DFT results

Crystal & Space group & System & Functional & Remark & Result \\
\hline
Ru(0001), with a quarter layer of O in hcp hollows (2×2) & - & C atom (bonded to 3 H and C; C-C 1.51 Å) of intact adsorbed Hf(NEtMe)4, coverage 0.57 per nm² & r2SCAN+rVV10 & - & minimum C–H bond length 1.09 Å; longest C–H bond length 1.13 Å; z coordinate relative to the highest non-hydrogen atom of the slab without adsorbate 1.5 Å \\
PdSi & Pnma & freestanding nanowire (growth direction [010], diameter 0.87 nm), 14 atoms per unit cell, composition Pd$_7$Si$_7$ & PBEsol on rescaled r2SCAN geometries & not checked against measurements & E − E$_{bulk}$ per atom at 0 K 0.800 eV per atom; (E − E$_{bulk}$)/A at 0 K (A the nominal surface area) 1.92 J/m^2 \\
(111)-oriented polar orthorhombic Hf$_{0.5}$Zr$_{0.5}$O$_2$ (space group Pca2_1) between short-circuited (0001)-oriented ruthenium electrodes & - & 6-cation-plane ordered-alloy film, hcp Ru electrodes strained to the film's in-plane lattice, abrupt monodomain model, P referenced to cubic fluorite, top electrode's interfacial plane replaced by W, polarization directed away from the top interface & RPBE on r2SCAN+rVV10 geometries & not checked against measurements & shift in the top-interface electron SBH from the unmodified interface's -0.24 eV \\
monoclinic HfO$_2$ & P2$_1$/c & Hf-site Si adjacent to Hf-site Zr, charge -1, C1 symmetry, local vibrational mode: the 2nd highest of 2, mainly a stretch of O-Si & DFT (r2SCAN) & its lab check passed, but had no case like this; may lie within the host's longitudinal optical band & ν$_{harm}$ 844 1/cm; harmonic frequency with the defect's ²⁸Si replaced by ³⁰Si 839 1/cm \\
adsorbed palladium cluster of 5 atoms on clean distorted cubic TaN(100) & - & not reacted with the substrate & RPBE & the same calculation in r2SCAN+rVV10 missed its lab check; rests on an intact structure that is metastable against reacting with the surface; a soft, vacancy-free slab, unlike the real crystal & E(heaped or upright) − E(flat-lying) 0.92 eV \\
the reaction SiH3N(CH3)2* → N(CH3)2* + SiH3* on Si-terminated Mo3Si(110) precovered with 3.7 N(CH3)2 per nm² & - & 1.35 nm² cell & harmonic transition-state theory on r2SCAN+rVV10//rev-vdW-DF2 & the same calculation in rev-vdW-DF2 missed its lab check on clean surfaces' barriers; the layer rearranges into a higher form than its reference, and a lower one may exist; the search may have missed a lower arrangement of the layer; may be too fast, as any rise to the separated fragments isn't counted & 200 °C forward rate constant, log10(k/s⁻¹) -1.9; 300 °C forward rate constant, log10(k/s⁻¹) 0.5; 400 °C forward rate constant, log10(k/s⁻¹) 2.2 \\
amorphous In-Ga-O with In:Ga = 1:1 & - & O atom (neighbours Ga at 1.83 Å (which has 4 O), In at 2.08 Å (5 O), In at 2.22 Å (6 O)), undefected host, quenched structure no. 5, broadening width 1 eV, energies corrected to reproduce the experimental peak in ZnO & r2SCAN with a full core hole & not checked against measurements; a learned potential made the glass & cross section at the 1st of 4 maxima in the O K-edge NEXAFS spectrum 1.04 Mb; O K-edge XAS peak cross-section (peak 2 of 4) 0.70 Mb; O K-edge XANES intensity at the top of peak 3 of 4 (as a cross section) 0.73 Mb; oxygen K-edge X-ray absorption cross section at peak 4 of 4 0.56 Mb \\
saturated AlN(10-10) with one Al–NH$_2$ bond per topmost Al and one N–H bond per topmost N & - & band of the wag of NH2 bonded to Al (the lower in wavenumber of 2 such; one mode per cell) at the reacting site after the step N-H* + HfCl4 → N-HfCl3* + HCl, cell area 0.9 nm² & rev-vdW-DF2 & not checked against measurements; the product may have lower forms; less sure, as it couples to atoms that were held & IR intensity per cell from the dynamic dipole normal to the surface 0.2 km/mol \\
second TS in the aqueous In-P bond-breaking reaction between H$_2$SO$_4$ and the In(OH)$_2$(H$_2$O)-PH$_2$ cluster model of InP & - & 3 further explicit waters, etchant at 1 mol/L, its parts already together, a path on which the metal first binds the new group; at this point: In-O forms & ωB97M-V/SMD//B3LYP-D4 & - & WBI(In–P_leaving) 0.62; IAO partial charge of the central In 1.50 e; leaving-phosphorus IAO charge 0.27 e; Wiberg bond index of the forming In–O bond 0.05 \\
an O vacancy in amorphous SnO2 & - & mean over 17 sites with 3 Sn around the O site, Fermi level at the conduction band minimum, against ½O2 & hybrid DFT (HSE06) & a learned potential made the glass; not checked against measurements; some of its traps are shallow in r2SCAN, and may ionise in a larger cell; at some sites another trap is over 1 eV lower & formation energy in charge state 0 3.26 eV \\
Si & - & substitutional Au dopant adjacent to a Na interstitial defect, charge +1, spin 1/2, about Cs symmetry, nucleus: Si with 3 Si at 2.28 to 2.47 Å, 1 Au at 2.49 Å and 1 Na at 2.57 Å, 3.84 Å from the atom with the most spin & hybrid DFT (HSE06) & the ground state is unsure; rough, as it's sensitive to the k-mesh; the isotropic part lacks core polarization & A$_{iso}$(²⁹Si) 26.2 MHz; b(²⁹Si) (A∥ = a + 2b) 4.12 MHz \\
Ge$_4$SeS$_3$ & P-1 & S-site Bi, ordered compound, not a random alloy, Wyckoff site 2i, 3 × Ge at d$_{avg}$ = 2.43 Å & r2SCAN+rVV10 with HSE06 band edges & such peaks were too low in GaN; this method missed its lab check on levels & emission maximum assuming radiative electron capture by a center of charge 0 0.88 eV \\
Si3N4 on the polar faces of GaN & - & N dangling bond (backed by three Ga) (charge 0; spin moment 1 μB; 1.0 Å into the GaN from the interface at the N face (000-1) of GaN; nearest its centre are N at 0.0 Å, Ga at 1.9 Å and Ga at 1.9 Å) in a stack & PBEsol on HSE06 geometries & atoms' shifts narrowly missed their lab check; one small model of the interface & N 1s ΔBE due to the defect (initial state, single atom, r = 0.0 Å from the defect centre) -0.06 eV; change in Ga 2p binding energy on introducing the defect (initial-state model, 3-atom average at 1.9 Å from the defect centre) -0.18 eV; change in N 1s binding energy on introducing the defect (initial-state model, 3-atom average at 3.0 Å from the defect centre) -0.06 eV; Ga 2p ΔBE due to the defect (initial state, single atom, r = 3.0 Å from the defect centre) -0.07 eV; initial-state ΔBE(N 1s) due to the defect (avg. of 5 atoms, lower ΔBE of 2 site types 3.2 Å from defect center) -0.05 eV; initial-state N 1s core-level shift (CLS) in binding energy due to the defect for a single atom at 3.2 Å from its centre (higher in value of 2 inequivalent sites there) 0.01 eV \\
amorphous In-Ga-Zn oxide (In:Ga:Zn = 3:2:1) & - & H atom (neighbours Ga at 1.60 Å (which has 3 O), Zn at 2.24 Å (4 O); nearest O at 2.53 and 2.54 Å) at an O vacancy with one H 2.0 Å away (charge -1; as H on metal; the missing O was bonded to 3 In and 1 Ga; the metals nearest to the vacant site are Ga at 1.8 Å, In at 1.8 Å, In at 2.2 Å, In at 2.4 Å and Ga at 3.8 Å) & LAK on r2SCAN geometries & such values missed their lab check, which had only other elements; a learned potential made the glass; it may ionize in a larger cell; metals trap two of the electrons, and in HSE06 such forms are almost never as stable as charge +1 & quadrupolar coupling C_Q(²H) 0.071 MHz; asymmetry parameter of the nuclear quadrupole interaction 0.10 \\
clean TiN(100) slab & - & Cl atom (bonded to Si) of intact adsorbed SiH3Cl, θ = 0.86 nm⁻² & PBEsol ΔSCF on r2SCAN+rVV10 geometries & its lab check passed, but had no case like this; at best metastable, as a reacted form is lower; the hole is probably overscreened in this small cell; a charge-transfer final state, so the main line may lie higher & Cl 2p3/2 core-level binding energy relative to E$_F$ (calibrated against one experimental peak) 199.20 eV \\
perovskite LaLuO3 & - & (111) film at +2% biaxial strain, space group P21/c, pseudocubic axes a ≤ b ≤ c & DFT (PBEsol) & the same calculation in PBEsol on the r2SCAN+rVV10 structure missed its lab check & ε$_∞$,aa 4.70; b-axis optical permittivity 4.70; optical-frequency dielectric constant for E ∥ c 4.49 \\